First-principles data

When Lu$_{2}$MoN$_{2}$O$_{2}$ in P$\bar{6}$m2 (at p = 2.5 GPa) is calculated with HSEsol, the computed VBM–CBM gap is 0.00 eV.
When YSc$_{2}$Ga$_{2}$N$_{5}$ in Imm2 (uniaxial strain ε = -0.8% along [001]) is calculated with r2SCAN meta-GGA, the V/N is 11.4 Å³ per atom.
When ordered Hf$_{0.5}$Zr$_{0.5}$O$_{2}$ in Pc (at p = 5 GPa) is calculated with DFT (PBE) (remark: doubtful), the hole conductivity effective mass (directional harmonic mean) is 2.615 m_0.
When L12 Ni$_{3}$Fe (ε$_{biax}$ = +3% in the (001) plane, all other strains zero) is calculated with LAK, the DOS within ~0.2 eV of E$_{F}$ is 0.515 states/eV per atom, the electron spin polarization in an energy window around E$_{F}$ is -50.51 %, the maximum spin magnetic moment on a single atom is 3.384 μB, the E(ε) − E(0) is 22.47 meV per atom and the direction-averaged in-plane stress σ$_{ip}$ (positive for tension) is 9.947 GPa. Experiment gives unstrained Ni3Fe (Cu3Au type, Pm-3m) an ordered moment of 2.99 μB (for Fe, ordered state).
When a two-dimensional (2D) nanosheet of NaGaSSe is calculated with PET-MAD-S 1.6 (machine-learned potential), the average two-dimensional elastic modulus E$_{2D}$ is 18.62 N/m.
We ran DFT (PBEsol) on Ti$_{2}$Ru$_{4}$IrAl$_{3}$ in P4mm (under biaxial strain of -0.8% in the (001) plane) and found that its V/N is 13.5 Å³ per atom.
We ran DFT (PBE) on BiScAl$_{2}$O$_{6}$ in I$\bar{4}$2m and found that its hole conductivity effective mass (directional harmonic mean) is 1.029 m_0.
We ran PBE+D2 on AlBNP in P$\bar{6}$m2 (applied [1$\bar{1}$00]–[11$\bar{2}$0] shear of +4.5%) (remark: doubtful) and found that its relative permittivity ε$_{r}$ (electronic contribution, averaged over directions) is 11.26.
When In$_{2}$GaSb$_{2}$P in Cm is calculated with DFT (PBE) (remark: doubtful), the G$_{H}$ is 25.54 GPa, the E$_{Hill}$ is 64.58 GPa, the ν (Hill average) is 0.264, the empirical-model Hv is 3.856 GPa, the longitudinal sound velocity v$_{l}$ (polycrystalline) is 3.924 km/s and the S-wave velocity of the polycrystalline material is 2.221 km/s.
When LuOs$_{3}$B$_{2}$ in P6/mmm is calculated with DFT (PBEsol), the DOS within ~0.2 eV of E$_{F}$ is 0.493 states/eV per atom.
When HfSi5N8 in R-3m is calculated with GFN1-xTB (tight binding) (remark: doubtful), the average electron effective mass is 2.84 m_0.
When FePt$_{4}$Ni$_{3}$ in P4mm is calculated with PET-OMat-S (machine-learned potential), the lowest optical phonon frequency at Γ (imaginary shown as negative) is 85.49 cm-1.
We ran DFT (PBEsol) on Sc$_{2}$GeSiO$_{7}$ in Cm and found that its minimum first-shell distance around Si is 1.609 Å and its longest Si bond length in the first coordination shell is 1.660 Å.
We ran DFT-LDA on ordered TlInI$_{0.5}$Cl$_{0.5}$Br in P4mm and found that its heat of formation is -0.83 eV atom⁻¹.
We ran DFT (PBE) on La$_{2}$Co$_{2}$Al in P4/mbm and found that its unit cell dimension a is 7.073 Å and its length of lattice vector c is 4.169 Å.
We ran PET-OMat-S (machine-learned potential) on RuNiTi$_{2}$ in P4/mmm and found that its compression modulus is 175 GPa.
We ran DFT (PBE) on NaAg$_{4}$Cl$_{5}$ in C2/m (remark: doubtful) and found that its hole conductivity effective mass (directional harmonic mean) is 1.047 m_0.
We ran WC on SiC in P63/mmc and found that its DOS within ~0.2 eV of E$_{F}$ is 0.119 states/eV per atom and its energy relative to the Pm phase is -88.07 meV per atom.
We ran DFT-LDA on MnFe$_{3}$ in P4/mmm (ε$_{biax}$ = +2% in the (110) plane, all other strains zero) and found that its DOS within ~0.2 eV of E$_{F}$ is 1.331 states/eV per atom, its mean Fermi velocity ⟨v$_{F}$⟩ is 2.289 10⁵ m/s, its electron spin polarization in an energy window around E$_{F}$ is 49.78 % and its maximum spin magnetic moment on a single atom is 2.143 μB.
When ordered Hg$_{0.25}$Zn$_{0.75}$S$_{0.75}$Se$_{0.25}$ in P3m1 is calculated with PET-OMat-S (machine-learned potential), the V/N is 22.7 Å³ per atom.
We ran PET-OMat-S (machine-learned potential) on ordered In$_{0.2}$Ga$_{0.8}$As$_{0.2}$Sb$_{0.8}$ in R3m (under biaxial strain of -2% in the (0001) plane) and found that its V/N is 29.2 Å³ per atom.
When ordered Sb$_{2}$S$_{1.5}$Te$_{1.5}$ in P2/m is calculated with PBE+D3(BJ), the lowest optical phonon frequency at Γ (imaginary shown as negative) is -25.10 cm-1.
When Al4Sb3P in P-43m (+2% uniaxial strain along [111]) is calculated with DFT (PBEsol), the V/N is 27.1 Å³ per atom.
We ran HSE06@PBE on Mg$_{4}$Ta$_{2}$Se$_{9}$ in P$\bar{3}$c1 and found that its computed VBM–CBM gap is 1.35 eV.